DFT results

Q: What does PBE give for Mn₂AuZn in P4/mmm, tetragonal (+1.5% strain applied along the [110] axis) (remark: not the ground state)?
A: The density of electronic states g(E) within roughly 0.2 eV on either side of the Fermi level is 0.632 states/eV per atom, the avg. Fermi velocity v_F is 4.338 10⁵ m/s, the spin polarisation near the Fermi level is -45.21 %, the maximum site-projected spin moment is 3.672 μ_B, the E_strain is 1.171 meV/atom and the uniaxial stress (+ tensile, − compressive) is 1.335 GPa.

Task: estimate the PBE result for LaGaSc₂O₆ in R3, rhombohedral (in the LaGaAl₂O₆ lattice).
Answer: mean nearest-neighbour (NN) spacing 1.976 Å and avg. NN distance at the Sc site (6 neighbors) 2.056 Å

Q: What does rev-vdW-DF2 give for InBNP in P3m1, trigonal?
A: The ρ is 4.764 g/cc, the mean nearest-neighbour (NN) spacing is 2.123 Å, the lattice parameter a is 2.692 Å, the lattice parameter c is 9.474 Å and the avg. NN distance at the In site (9 neighbors) is 2.799 Å.

Task: estimate the r²SCAN+rVV10 result for Sc2InAl2N5 in Immm (-1.5% uniaxial strain along [100]).
Answer: theoretical E_g (direct) 1.882 eV

Task: estimate the PBE result for RbInS₂ in I4̄2d, tetragonal (at 4.5 GPa).
Answer: CBM effective mass 0.31 m_e

Q: What does HSE06 give for Hf₂ZrSnO₈ in Pm, monoclinic?
A: The theoretical E_g (direct) is 4.676 eV.

Q: What does PBEsol give for ordered TaAs₁.₅P₀.₅ in Cm, monoclinic (under uniaxial strain of +2% in the [001] direction, other dimensions fixed)?
A: The theoretical electronic band gap is 0.00 eV.

Q: What does rSCAN give for a 2D sheet of cobalt bromide?
A: The electron affinity is 5.23 eV.